Calculated properties

BPH6 (Pmn21), (211) surface
functional: r²SCAN+rVV10
surface energy per unit area: 0.18 J/m^2

TaMo2S6 (P63/mcm)
functional: anisotropic Eliashberg theory in r²SCAN
anisotropic Migdal–Eliashberg critical temperature T_c calculated with r²SCAN: 1.1 K

In5SnTe6 (P-3m1)
functional: vdW-DF-cx
mass density: 6.75 g/cc
signed distance to the hull of all other phases (positive above): 5 meV atom⁻¹
total DOS at the Fermi energy: 0.48 per eV per atom

LiNbO3-type FeInO3
functional: r²SCAN+U
mass density: 6.40 g/cc
signed distance to the hull of all other phases (positive above): 35 meV atom⁻¹

SnGeS2 (P21/c), temperature: 600, bands: hse06, carriers: electrons, doping: 19
functional: AMSET without the carriers' screening of phonons (r²SCAN's bands fitted to HSE06's, with spin-orbit coupling)
μ_n at 600 K from AMSET: 44 cm2/V·s
electron mobility μ_e at 600 K along the second-highest-mobility axis (AMSET): 40 cm2/V·s
fraction of electron scattering due to polar phonons in the pure crystal at 600 K: 95 %
intrinsic electron–polar-phonon scattering rate at 600 K: 102.5 per ps
electron drift mobility μ computed using AMSET at a carrier density of 10¹⁹ cm⁻³ and 600 K: 40 cm2/V·s
electrical conductivity σ calculated with AMSET for 10¹⁹ cm⁻³ electron doping at 600 K: 64 S/cm

BiInTe2 (R-3m)
functional: r²SCAN+rVV10
E_f: -0.29 eV/atom

Ag2ZnSiTe4 (I-4), temperature: 600, bands: hse06, carriers: electrons, doping: 19
functional: phonons at Γ and the response to a field (r²SCAN+rVV10)
zero-frequency dielectric constant ε(0) given to AMSET: 11.1
effective polar phonon energy: 22 meV

Ir6La4O19 (I23)
functional: r2SCAN meta-GGA
remark: the magnetic order is undecided
magnetization M: 0.07 μB/atom